PET-OMat-S+D3(BJ) (machine-learned potential) run on Cs5CuAs2 (R-3m) finished: shear modulus (Hill average) = 8.79 GPa, Young's modulus (Hill average) = 22.32 GPa, elastic constant C11 = 29.13 GPa, elastic constant C12 = 14.42 GPa, elastic constant C13 = 4.52 GPa, elastic constant C33 = 39.90 GPa
PBEsol run on ZrTiAs2Te2 (Imm2), (100) surface, 3.6 Å film finished: surface energy = 0.86 J/m2